Computed values

When the oxidation of the Si–Ge bond in Si(GeH₃)₂(OH)-GeH₃ (a cluster model of SiGe) by aqueous H₂O₂ in the presence of HCl (3 further explicit waters, etchant at 1 mol/L, its parts already together, multistep oxidation) is calculated with PBE0-D3(BJ)/SMD//B3LYP-D4 (remark: this method missed its lab check), the G_rel of the reactant complex (RC) at 25 °C, with the infinitely separated reactants set to zero is 15.6 kJ mol⁻¹, the Gibbs free energy of the intermediate (adduct) relative to the separated reactants at 25 °C is 61.5 kJ mol⁻¹ and the relative free energy of the product complex (PC) at 25 °C, with the sum of the isolated reactants set to zero is -428.7 kJ mol⁻¹. When Si–O scission in Si(OH)₂F-OH by H₂F₃⁻(aq) (3 further explicit waters, etchant at 1 mol/L, associative path) is calculated with r2SCAN-D4/SMD//B3LYP-D4 (remark: this method missed its lab check), the G_rel of the reactant complex (RC) at 25 °C, with the infinitely separated reactants set to zero is -11.3 kJ mol⁻¹, the ΔG of TS1 for Si-F bond formation at 25 °C with respect to the separate reactants is 23.8 kJ mol⁻¹, the G_rel of the 1st intermediate (adduct, T = 25 °C, referenced to separated reactants) is -7.8 kJ mol⁻¹, the free energy of the second transition state (3 hydrogen transfers) with respect to the isolated reactants at 25 °C is 4.5 kJ mol⁻¹, the ΔG of the second intermediate vs. separated reactants (adduct, 25 °C) is 1.2 kJ mol⁻¹ and the ΔG‡ for Si-O bond cleavage via TS3 measured from the separated reactants at 25 °C is 11.3 kJ mol⁻¹. When the reaction of the SiO₂ model cluster Si(OSiH₃)₃-OSiH₃ with HF₂⁻ and NH₄⁺ in water that breaks the Si–O bond (3 further explicit waters, etchant at 1 mol/L, its parts already together, associative path) is calculated with ωB97M-V/SMD//B3LYP-D4 (remark: this method missed its lab check), the G_rel of the reactant complex (RC) at 25 °C, with the infinitely separated reactants set to zero is 35.6 kJ mol⁻¹, the ΔG of TS1 for Si-F bond formation at 25 °C with respect to the separate reactants is 55.4 kJ mol⁻¹, the Gibbs free energy of the intermediate (adduct) relative to the separated reactants at 25 °C is 40.3 kJ mol⁻¹, the free energy of the second transition state (Si–O bond breaking and 2 hydrogen transfers) with respect to the isolated reactants at 25 °C is 60.5 kJ mol⁻¹ and the relative free energy of the product complex (PC) at 25 °C, with the sum of the isolated reactants set to zero is 14.3 kJ mol⁻¹. When HCl-mediated Sn–O bond scission in the SnO₂ model cluster SnF₃-OSn(OH)₃ in water (3 further explicit waters, etchant at 1 mol/L, its parts already together, a path on which the metal first binds the new group) is calculated with ωB97M-V/SMD//B3LYP-D4 (remark: this method missed its lab check; includes the metal's uptake of water; the metal may hold too few waters; forms with a further bridge, which can be much lower, were left out), the G_rel of the reactant complex (RC) at 25 °C, with the infinitely separated reactants set to zero is -143.8 kJ mol⁻¹, the ΔG of TS1 for Sn-Cl bond formation at 25 °C with respect to the separate reactants is -110.3 kJ mol⁻¹, the Gibbs free energy change from the separated reactants to the bond-intact intermediate bearing a new non-water ligand on the metal center at 25 °C is -205.8 kJ mol⁻¹, the free energy of the second transition state (Sn–O bond breaking) relative to the isolated reactants at 25 °C is -138.7 kJ mol⁻¹ and the relative free energy of the product complex (PC) at 25 °C, with the sum of the isolated reactants set to zero is -166.1 kJ mol⁻¹. We ran ωB97M-V/SMD//B3LYP-D4 on aqueous Si–H oxidation of SiH(OH)₂-H with peracetic acid as the oxidant (3 further explicit waters, etchant at 1 mol/L, multistep oxidation) (remark: this method missed its lab check) and found that its G_rel of the reactant complex (RC) at 25 °C, with the infinitely separated reactants set to zero is 16.1 kJ mol⁻¹, its free energy of activation from the separated reactants to the first transition state at 25 °C (Si–O bond formation with 3 hydrogen transfers) is 70.8 kJ mol⁻¹, its G_rel of the 1st intermediate (adduct, T = 25 °C, referenced to separated reactants) is 37.4 kJ mol⁻¹, its ΔG of the second intermediate vs. separated reactants (adduct, 25 °C) is 63.4 kJ mol⁻¹, its Gibbs energy of the third transition state relative to the separated reactants (H-O forms, Si-H breaks and O-O breaks, 25 °C) is 99.5 kJ/mol and its relative free energy of the product complex (PC) at 25 °C, with the sum of the isolated reactants set to zero is -440.3 kJ mol⁻¹. When acid hydrolysis of the Si–N bond in the silicon nitride cluster model Si(OH)₃-NHSiH₃ by H₃O⁺ in aqueous solution (no further explicit waters, etchant at 1 mol/L, associative path) is calculated with PBE0-D3(BJ)/SMD//B3LYP-D4 (remark: this method missed its lab check; with so few waters the separated reactants lie too high, so the etchant seems too reactive), the G_rel of the reactant complex (RC) at 25 °C, with the infinitely separated reactants set to zero is -37.9 kJ mol⁻¹, the Gibbs free energy of the intermediate (adduct) relative to the separated reactants at 25 °C is -27.3 kJ mol⁻¹, the free energy of the second transition state (Si–N bond breaking) relative to the isolated reactants at 25 °C is 22.3 kJ mol⁻¹ and the relative free energy of the product complex (PC) at 25 °C, with the sum of the isolated reactants set to zero is -92.8 kJ mol⁻¹. We ran PBE0-D3(BJ)/SMD//B3LYP-D4 on the aqueous oxidation of the Si-Ge bond of SiH2-Ge on an edge of a ten-atom cage cut from silicon and capped with H, as on a (100) face, with Si elsewhere (a cluster model of SiGe) by peracetic acid (3 further explicit waters, etchant at 1 mol/L, one-step oxidation) (remark: this method missed its lab check) and found that its G_rel of the reactant complex (RC) at 25 °C, with the infinitely separated reactants set to zero is 21.7 kJ mol⁻¹ and its relative free energy of the product complex (PC) at 25 °C, with the sum of the isolated reactants set to zero is -362.7 kJ mol⁻¹. When the aqueous cleavage of the Si-H bond of SiH2(NH2)-H (a cluster model of hydrogen-rich nitride or polysilazane) by HF2⁻ (3 further explicit waters, etchant at 1 mol/L, associative path) is calculated with ωB97M-V/SMD//B3LYP-D4 (remark: this method missed its lab check), the G_rel of the reactant complex (RC) at 25 °C, with the infinitely separated reactants set to zero is 31.1 kJ mol⁻¹, the ΔG of TS1 for Si-F bond formation at 25 °C with respect to the separate reactants is 38.4 kJ mol⁻¹, the G_rel of the 1st intermediate (adduct, T = 25 °C, referenced to separated reactants) is -31.5 kJ mol⁻¹, the Gibbs energy of the Si–F bond-forming transition state (TS2) at 25 °C measured from the reactants at infinite separation is 3.0 kJ mol⁻¹, the ΔG of the second intermediate vs. separated reactants (adduct, 25 °C) is -17.1 kJ mol⁻¹ and the ΔG‡ for Si-H bond cleavage via TS3 measured from the separated reactants at 25 °C is 33.8 kJ mol⁻¹.